| crystal | case | method | remark | result |
|---|---|---|---|---|
| Si(100)-(2×1), with one Cl on each dimer atom | I atom (bonded to Si of the surface) of reacted HfI4 (split into ClHfI3 (with Cl from the slab, with no bond to the surface) and I (on Si)), coverage 0.85 per nm² | PBEsol ΔSCF on r2SCAN+rVV10 geometries | its lab check passed, but had no case like this; other products may be lower | I 3d5/2 core ionization energy (relative to the vacuum level of the surface with no adsorbate, calibrated using one experimental peak) 624.96 eV |
| bare non-crystalline InGaZnO4 | I atom (bonded to 3 Zn of the surface) of reacted SiH2I2 (split into H2ISi (on O) and I (on Zn)), at a coverage of 0.86/nm² | r2SCAN ΔSCF on r2SCAN+rVV10 geometries | its lab check passed, but had no case like this; one small patch, and a learned potential made the glass; other products may be lower | I 3d5/2 core ionization energy (relative to the vacuum level of the surface with no adsorbate, calibrated using one experimental peak) 626.58 eV |
| clean (110)-oriented NiAl surface | I atom (in I3Ti; bonded to Ti; one of 2 alike) of reacted TiI4 (split into I3Ti (on Ni) and I (on Al and Ni)), at a coverage of 1.08/nm² | PBEsol ΔSCF on r2SCAN+rVV10 geometries | its lab check passed, but had no case like this; other products may be lower | binding energy E_b of the iodine 3d5/2 level with respect to the Fermi energy after calibration to one experimental line 619.62 eV |
| clean (0001) surface of ruthenium | I atom (bonded to 3 Ru of the surface; one of 2 alike) of reacted SiH2I2 (split into Si (on Ru), 2 × H (on Ru) and 2 × I (on Ru)), at a coverage of 0.99/nm² | r2SCAN ΔSCF on r2SCAN+rVV10 geometries | its lab check passed, but had no case like this; other products may be lower | binding energy E_b of the iodine 3d5/2 level with respect to the Fermi energy after calibration to one experimental line 619.89 eV |